Simulation summary

RPBE predicts that one Ru adatom on 0.25 ML I/Co(0001) (remark: the added element's arrangement is assumed) has a distance to the closest Co atom at the energetically most favorable site of 2.36 Å, a h$_{ad}$ at the global-minimum site (zero at the clean surface's outermost atom) of -0.36 Å, a Bader partial charge at the energetically preferred site of 0.04 e and an absolute Hirshfeld spin moment of the adatom at its most stable site of 1.62 μB.